Calculated properties

Task: estimate the ωB97M-V//ωB97X-D3(BJ) result for gaseous MnF2 (name: manganese difluoride).
Answer: manganese 4s content of the orbital containing the added electron in the relaxed negative ion 68 %, manganese 3d content of the orbital containing the added electron in the relaxed negative ion 25 %, portion of the geometry-optimised anion's extra-electron orbital falling outside the shells occupied in the free atoms 7 % and root-mean-square radius of the excess electron's orbital at the optimized anion geometry 2.2 angstrom

Task: estimate the ωB97M-V//ωB97X-D3(BJ) result for gaseous MnBr (name: manganese monobromide).
Answer: manganese 4s content of the orbital containing the added electron in the relaxed negative ion 79 %, manganese 3d content of the orbital containing the added electron in the relaxed negative ion 7 %, bromine 4p content of the orbital containing the added electron in the relaxed negative ion 6 %, portion of the geometry-optimised anion's extra-electron orbital falling outside the shells occupied in the free atoms 7 % and root-mean-square radius of the excess electron's orbital at the optimized anion geometry 2.2 angstrom

Task: estimate the ωB97M-V//ωB97X-D3(BJ) result for gaseous MnBr2 (name: manganese dibromide).
Answer: manganese 4s content of the orbital containing the added electron in the relaxed negative ion 49 %, manganese 3d content of the orbital containing the added electron in the relaxed negative ion 47 % and root-mean-square radius of the excess electron's orbital at the optimized anion geometry 1.8 angstrom

Task: estimate the ωB97M-V//ωB97X-D3(BJ) result for gaseous MnF (name: manganese monofluoride).
Answer: manganese 4s content of the orbital containing the added electron in the relaxed negative ion 82 %, manganese 3d content of the orbital containing the added electron in the relaxed negative ion 6 %, portion of the geometry-optimised anion's extra-electron orbital falling outside the shells occupied in the free atoms 10 % and root-mean-square radius of the excess electron's orbital at the optimized anion geometry 2.3 angstrom